First-principles data

a Ga dangling bond (backed by three N) near the interface of SiO2 on the polar faces of Al0.25Ga0.75N (0.6 Å into the Al0.25Ga0.75N from interface 1, the metal face, (0001), of Al0.25Ga0.75N against SiO2, total charge 0, reaction: among the atoms of Ga• + H2O, a step that breaks Ga-O and O-H and forms Al-O, Ga-H, Ga-O and Ga-O) was studied in r²SCAN+rVV10 (remark: one path at one site in one model; a more direct path may be much lower; may include a change elsewhere in the stack; not checked against measurements), where its apparent reaction barrier measured from the isolated neutral dangling bond and gaseous H₂O equals -0.14 eV.
a Ge dangling bond (backed by two Ge and one O) near the interface of HfO2 on Ge(001) (0.4 Å into the Ge from interface 2, the lower (001) face of Ge against HfO2, total charge 0, reaction: Ge• + H2O → Ge-OH + H) was studied in HSE06 (remark: one path at one site in one model; the released atom ends up bonded, not free; may include a change elsewhere in the stack; more than one step, with one saddle converged; not checked against measurements), where its apparent reaction barrier measured from the isolated neutral dangling bond and gaseous H₂O equals 0.90 eV.
a Si₂Ge-back-bonded Ge dangling bond near the interface of SiO₂ with strain-free Si₀.₇₅Ge₀.₂₅(001) (1.4 Å into the Si0.75Ge0.25 from interface 1, total charge 0, reaction: Ge• + H2O → Ge-OH + H) was studied in RPBE (remark: one path at one site in one model; the released atom ends up bonded, not free; more than one step, with one saddle converged; not checked against measurements), where its apparent reaction barrier measured from the isolated neutral dangling bond and gaseous H₂O equals 2.29 eV.